DFT results

SiCH3* + H* → CH4* + Si* step on the Si-terminated (110) facet of Mo5Si3 by rev-vdW-DF2 (remark: not checked against measurements) -> Δ_rE for separately adsorbed species 0.83 eV
bond-breaking step CH3CH2I* → CH2CH2I* + H* on iodine-precovered ruthenium (0001), 4.9 I nm⁻², 1.02 nm² of surface per periodic cell by r²SCAN+rVV10//rev-vdW-DF2 (remark: not checked against measurements; an adsorbed state may be short-lived) -> Δ_rE for separately adsorbed species 0.49 eV
surface step Si3H8* + F* → SiH3SiH2SiH2* + HF* on the Si-terminated (112) surface of tetragonal WSi2 with 14.5 pre-adsorbed F per nm², 1.24 nm² of surface per periodic cell by r²SCAN+rVV10//rev-vdW-DF2 (remark: not checked against measurements; the surface itself rearranges; the layer rearranges into a lower form than its reference; the layer rearranges into a higher form than its reference, and a lower one may exist; the layer has a lower arrangement that the search missed; may include a further rebuilding of the surface) -> Δ_rE for separately adsorbed species 0.17 eV
the reaction Ni(CH2CHCH2)* → Ni* + CH2CHCH2* on Al-terminated Ni2Al3(10-11) by r²SCAN+rVV10//rev-vdW-DF2 (remark: this method puts whole depositions too far uphill) -> Δ_rE for separately adsorbed species 0.36 eV
the reaction AlCpCl* → AlCl* + (Cp)* on Al-terminated NiAl(100) by r²SCAN+rVV10//rev-vdW-DF2 (remark: this method puts whole depositions too far uphill; an adsorbate's ring lies on the surface, and has nearly left its metal) -> Δ_rE for separately adsorbed species -0.84 eV
Si0.5Ge0.5(100)-(2×1), with one Cl on each dimer atom, etch step (*Ge)(*Si)(*SiCl)GeCl + Cl(g) → (*Si)(*SiCl)GeCl2 + *Ge• (Cl• breaking the Ge-Ge back bond), at a site where one Ge atom starts bonded to Cl at 2.16, Si at 2.41, Si at 2.47, Ge at 2.44 Å, 1.22 nm² cell by HSE06-D3(BJ)//r²SCAN+rVV10 (remark: not checked against measurements; its electronic state is in doubt; one random arrangement of the alloy; other bonds change too; without the halogen atom's spin-orbit coupling) -> energy change from the separated reactants to the product -1.18 eV
WF6* + H* -> WF5* + HF* on W (110) by r²SCAN+rVV10//rev-vdW-DF2 (remark: this method puts whole depositions too far uphill; an adsorbed state has a lower form, perhaps behind a barrier) -> Δ_rE for separately adsorbed species -0.33 eV
reaction AlH2(acac)* → AlH2* + acac* on Al/Cu-terminated η2-CuAl(001) (axes b < c < a), acac: acetylacetonate by RPBE//rev-vdW-DF2 (remark: this method puts whole depositions too far uphill) -> Δ_rE for separately adsorbed species 0.42 eV
porous low-k organosilicate glass (SiCOH) with two methyl groups per three Si atoms (simulated as Si27C18O45H54), reaction Si-CH3 + HBr → Si-Br + CH4 of one molecule with one Si-CH3 bond, for one representative 1.84 Å Si–C bond, attacked Si coordinated by 3 O and 1 C, leaving C by 3 H and 1 Si, at 110°, 111° and 111° to the breaking bond by PBE0-D3(BJ) on r²SCAN+rVV10 geometries (remark: the same calculation in r2SCAN+rVV10 missed its lab check on reaction energies; the glass is a bond-switching model) -> energy of reaction (referenced to the free gas and pristine glass, with the byproduct desorbed to the gas phase, negative when favorable) -0.95 eV
cleavage of one H atom from adsorbed HN(CH3)2 to form N(CH3)2* and H* on the Sc/Si termination of ScSi(010) (axes chosen so that c < a < b) by r²SCAN+rVV10//rev-vdW-DF2 (remark: not checked against measurements) -> Δ_rE for separately adsorbed species -0.38 eV
clean β2(2×4)-reconstructed GaAs(001), reaction AsH2C(CH3)3(g) → AsHC(CH3)3* + H* (dissociative adsorption) at the two atoms of one dimer (bare As and bare As), top-layer dimer, 2.55 nm² cell by rev-vdW-DF2//r²SCAN+rVV10 (remark: not checked against measurements) -> energy change on going from the separated reactants to the product 0.99 eV, product energy referenced to the separated reactants, at the energetically preferred site found -0.63 eV
the reaction Si3H8* → SiH3SiHSiH3* + H* on Si-terminated IrSi(011) (axes b < a < c) precovered with 2.5 CH2CHCH2 per nm², 1.57 nm² cell by optB88-vdW//rev-vdW-DF2 (remark: not checked against measurements; it may split as it lands; the layer rearranges into a higher form than its reference, and a lower one may exist; an adsorbate has partly split) -> Δ_rE for separately adsorbed species -1.20 eV